[r²SCAN] Co4Ni2Cu11 (R-3m) (remark: the magnetic order is undecided): max. atomic moment = 1.97 μ_B, magnetic polarization J = 0.53 T, absolute DOS spin polarization at E_F = 45 %, energy of the lowest non-ferromagnetic order relative to the ferromagnetic state = 1 meV per magnetic atom